A germanium–silicon defect pair (Ge_Si–Si_i) in diamond cubic silicon in Fd-3m, cubic (charge -1, spin 1/2, about Cs symmetry, nucleus: Si with 4 Si at 2.36 to 2.37 Å, 2.94 Å from the atom with the most spin, mean of 2 alike) was studied in HSE (remark: probably depends on the cell's size; sensitive to the k-mesh; the isotropic part lacks core polarization), where its ²⁹Si HFC A_xx (principal value of smallest magnitude) equals -91.9 MHz, its ²⁹Si hyperfine parameter A_2 (principal values ordered by magnitude) equals -92.7 MHz and its silicon-29 hyperfine interaction along the principal axis of strongest coupling equals -98.7 MHz.